Simulation summary

* periclase (MgO), N_O-Na_Mg complex, charge -1, spin 1/2, about C4v symmetry, nucleus: Mg with 5 O at 2.05 to 2.11 Å and 1 N at 2.10 Å, 2.1 Å from the atom with the most spin: DD-PBE0 on HSE06 geometries ²⁵Mg NQCC 1.16 MHz, atomic spin population (Voronoi partitioning) 0.052 electrons